Crystal	Symmetry	Case	Functional	Remark	Result
A15 Nb3Ge	Pm-3n	+1.5% uniaxial strain along [110], other dimensions held	r2SCAN+SOC	-	D(E) averaged from about 0.2 eV below to about 0.2 eV above EF 1.309 states/eV per atom; elastic strain energy 2.082 meV/atom; uniaxial stress (tension positive) 3.420 GPa
MgYAl	P63/mmc	-	WC	-	D(E) averaged from about 0.2 eV below to about 0.2 eV above EF 0.756 states/eV per atom
NbWTa2Si4	Pmm2	-	DFT (LDA)	-	D(E) averaged from about 0.2 eV below to about 0.2 eV above EF 0.483 states/eV per atom
RuGa2Al6	P-62m	-	HSEsol	-	D(E) averaged from about 0.2 eV below to about 0.2 eV above EF 0.211 states/eV per atom
LaNi4Ga	Cmmm	-	DFT-PBEsol	-	D(E) averaged from about 0.2 eV below to about 0.2 eV above EF 0.464 states/eV per atom; Voigt–Reuss–Hill shear modulus 61.75 GPa; Hill-averaged Young's modulus 162.1 GPa; directionally averaged bare plasma frequency 3.198 eV; mean ρ0 × λ over crystal directions 21.02 10⁻¹⁶ Ω m²; ν_VRH 0.312
CaLuS2	R-3m	-	DFT-PBEsol	-	D(E) averaged from about 0.2 eV below to about 0.2 eV above EF 0.306 states/eV per atom; average vF 7.186 10⁵ m/s; Voigt–Reuss–Hill shear modulus 55.44 GPa; Hill-averaged Young's modulus 136.2 GPa; elastic modulus C11 154.5 GPa; elastic modulus C12 38.90 GPa
Ti2ZrS4Se2	P3m1	biaxially strained by -0.5% in the (0001) plane	DFT (LDA)	-	D(E) averaged from about 0.2 eV below to about 0.2 eV above EF 0.259 states/eV per atom; elastic strain energy 0.576 meV/atom; average in-plane normal stress (+ tensile, − compressive) -0.757 GPa
HfZrMoRh	P4mm	-	MS-B86bl	-	D(E) averaged from about 0.2 eV below to about 0.2 eV above EF 0.816 states/eV per atom; average vF 3.365 10⁵ m/s
MgTi2Cu3	P4/mmm	-	DFT (LDA)	-	D(E) averaged from about 0.2 eV below to about 0.2 eV above EF 1.049 states/eV per atom; spin polarisation in the vicinity of the Fermi level -2.57 %; largest on-site spin moment 0.313 Bohr magnetons
ZrMoS3Te	P3m1	-	DFT (LDA)	-	D(E) averaged from about 0.2 eV below to about 0.2 eV above EF 0.734 states/eV per atom; largest on-site spin moment 0.001 Bohr magnetons
MgZr3	I4/mmm	biaxially strained by +1.5% in the (001) plane	DFT-PBEsol	doubtful: the average over energy may be far from the value at the Fermi level itself, and can even change the other way	D(E) averaged from about 0.2 eV below to about 0.2 eV above EF 0.805 states/eV per atom
LaGa6Zn	P4/mmm	-	HISS	-	D(E) averaged from about 0.2 eV below to about 0.2 eV above EF 0.257 states/eV per atom
La2Zn3	P-3m1	-	DFT-HSE06	-	D(E) averaged from about 0.2 eV below to about 0.2 eV above EF 0.662 states/eV per atom
KNaGa2Si2	P4mm	-	DFT-HSE06	doubtful	D(E) averaged from about 0.2 eV below to about 0.2 eV above EF 0.077 states/eV per atom
NiSi	P4/nmm	on the lattice of PdSi	DFT-PBEsol	-	D(E) averaged from about 0.2 eV below to about 0.2 eV above EF 0.398 states/eV per atom; average vF 5.077 10⁵ m/s
MgHfRuAu	F-43m	cell parameters taken from MgHfRuRh	BEEF-vdW	-	D(E) averaged from about 0.2 eV below to about 0.2 eV above EF 0.547 states/eV per atom; average vF 5.404 10⁵ m/s
Pd4CuAl3	P4/mmm	-	DFT-PBEsol	-	D(E) averaged from about 0.2 eV below to about 0.2 eV above EF 0.360 states/eV per atom
La2MnSn	R3m	-	DFT-HSE06	not the ground state	D(E) averaged from about 0.2 eV below to about 0.2 eV above EF 0.777 states/eV per atom; spin polarisation in the vicinity of the Fermi level -27.27 %; largest on-site spin moment 4.442 Bohr magnetons
CdO	Fm-3m	-	SCAN	-	D(E) averaged from about 0.2 eV below to about 0.2 eV above EF 0.060 states/eV per atom
MgPd5Te	P4/mmm	-	MS-B86bl	-	D(E) averaged from about 0.2 eV below to about 0.2 eV above EF 0.238 states/eV per atom
Ir2CuAl	P4mm	-	MS-B86bl	-	D(E) averaged from about 0.2 eV below to about 0.2 eV above EF 0.731 states/eV per atom; average vF 3.626 10⁵ m/s
CdRh2Zn	Fm-3m	-	DFT-HSE06	-	D(E) averaged from about 0.2 eV below to about 0.2 eV above EF 0.459 states/eV per atom; Voigt–Reuss–Hill shear modulus 62.23 GPa; Hill-averaged Young's modulus 165.7 GPa; elastic modulus C11 213.6 GPa; elastic modulus C12 138.8 GPa; elastic modulus C44 87.58 GPa
LaPtGe2Si	I4mm	-	MS0	-	D(E) averaged from about 0.2 eV below to about 0.2 eV above EF 0.256 states/eV per atom
PdAg	P-6m2	-	DFT-HSE06	-	D(E) averaged from about 0.2 eV below to about 0.2 eV above EF 0.345 states/eV per atom; average vF 8.110 10⁵ m/s